(010) eta-AuSn4 surface [Ccce], 17.6 Å film by HSE06 → workfunction 4.11 eV
(010) SrPb4Se5 surface [Immm], 9.2 Å film by r2SCAN → EA 3.25 eV
Ta3Pt [Pm-3n], neutral Pt vacancy, 32-atom cell by optPBE-vdW → electronic DOS in a window of about ±0.4 eV centered on the Fermi energy 0.950 states/eV per atom
La4YIn5 [P4/mmm] by r²SCAN+D3(BJ)+SOC → electronic DOS in a window of about ±0.2 eV centered on the Fermi energy 0.497 states/eV per atom
V2W5C2N5 [P3m1] by optB86b-vdW → electronic DOS in a window of about ±0.4 eV centered on the Fermi energy 0.335 states/eV per atom
(100) NaIBr3 surface [P-1], 11.1 Å film by TM (remark: doubtful: it includes the strain energy of another functional's geometry) → γ_surf 0.18 J/m2
Ba3SSe2 [C2/c], neutral Se vacancy defect (site 1 of 2), 36-atom cell by HSE06 (remark: doubtful: a hybrid seldom loses a moment, so this one has probably kept a false state from its start) → calculated largest gap near E_F 2.763 eV, net magnetic moment of the simulation cell (spin only) 0.000 μ_B, largest atomic spin magnetic moment 0.000 μ_B
(110) PdCuZnAl surface [F-43m], 4.2 Å film by r²SCAN+SOC (remark: doubtful: the k-mesh, or the interpolation on it, may be too coarse) → workfunction 4.67 eV
V6PdAl [Pm-3], neutral Pd vacancy, 32-atom cell by r2SCAN → electronic DOS in a window of about ±0.4 eV centered on the Fermi energy 1.278 states/eV per atom
AlB3P4 [R3m], neutral B-on-P antisite (site 3 of 4), 32-atom cell by LDA → calculated highest occupied to lowest unoccupied eigenvalue gap 0.000 eV
(110) Hf2MoRu surface [P4/mmm], 9.1 Å film by r2SCAN → workfunction 4.30 eV
TiTaMo4 [Cmmm], neutral Ta antisite on the Ti site, 36-atom cell by HSE06 → electronic DOS in a window of about ±0.4 eV centered on the Fermi energy 0.487 states/eV per atom
(110) L21 TiPd2Al surface, 10.9 Å film by HSE06 → workfunction 4.21 eV
SrPd2AsP3 [Imm2] by r2SCAN → average distance from As to its 4 nearest neighbors 2.401 Å
Cd2ZnS3 [Pmn2_1] by PET-OMat-S (machine-learned potential) → cell volume per atom 24.0 Å³ per atom
BaTeI [Immm] by r2SCAN → harmonic mean of the directional hole effective masses 1.331 m_0